{"formula": "Li1 O2 Sb1", "sg": "P4mm", "case": "ε = +1.6% along [110], all other strain components zero", "xc": "rev-vdW-DF2", "energy relative to the unstrained cell [meV/atom]": 2.170, "uniaxial stress, positive in tension [GPa]": 3.252}
{"formula": "half-Heusler NbRuSb", "xc": "HSE06+SOC", "calculated smallest direct gap [eV]": 2.224}
{"formula": "SnGe5N8", "sg": "R-3m", "case": "-2.4% biaxial strain in the (11-20) plane", "xc": "PBEsol", "volume [Å³/atom]": 10.1}
{"formula": "Au2PbS3", "sg": "Cc", "case": "+0.5% uniaxial strain along [010]", "xc": "optB86b-vdW", "hole mass (harmonic mean over directions) [m_e]": 0.385}
{"formula": "tetragonal SnP", "xc": "PBE+D3", "density of states within about 0.2 eV of the Fermi level [states/eV per atom]": 0.249, "mean Fermi velocity [10⁵ m/s]": 13.56}
{"formula": "ordered Ge1.5Si1.5N4", "sg": "C2", "xc": "PBEsol", "volume [Å³/atom]": 10.4}
{"formula": "Al3 Ga1 N6 Sc2", "sg": "P3m1", "xc": "PW91", "volume [Å³/atom]": 9.8}
{"formula": "Co3 Fe3 Si2", "sg": "R3m", "case": "biaxially strained by -4.5% in the (0001) plane", "xc": "LDA", "largest spin moment on one atom [μB]": 2.779}
{"formula": "B1 Co1 Fe1", "sg": "Fmmm", "case": "biaxially strained by -0.8% in the (100) plane", "xc": "PBEsol", "lattice constant a [Å]": 4.157, "lattice constant b [Å]": 6.884, "lattice constant c [Å]": 7.078, "density [g/cm³]": 8.236, "mean distance to the nearest neighbour [Å]": 2.103, "shortest distance from Co to its first shell of neighbours [Å]": 2.098}
{"formula": "Mn4CoC2P", "sg": "I4/mcm", "xc": "PBE", "lattice constant a [Å]": 5.528, "lattice constant c [Å]": 9.482}
{"formula": "Hf1 Ni4 Sc1", "sg": "F-43m", "xc": "PBEsol", "density of states within about 0.2 eV of the Fermi level [states/eV per atom]": 0.674}
{"formula": "N8 Si5 Zr1", "sg": "Pm", "case": "+3% (010) biaxial strain, out-of-plane dimension fixed", "xc": "GFN1-xTB (tight binding)", "energy relative to the unstrained cell [meV/atom]": 24.03, "mean in-plane stress, positive in tension [GPa]": 10.21}